Within RPBE ΔSCF on r2SCAN+rVV10 geometries, a surface Ru atom (bonded to H, 6 Al and 4 Ru, and to C and Pt of the adsorbate; 0.2 Å above the adsorbate-free surface's top heavy atom) beside intact adsorbed Pt(MeCp)Me3 on RuAl(110) (clean surface) (at a coverage of 1.00/nm²) (remark: its lab check passed, but had no case like this; partly dissociated, with a bond stretched by over 18%; at best metastable, as a reacted form is lower) is found to have a core-level Ru 3d5/2 binding-energy shift (relative to the substrate's own line) of 0.42 eV.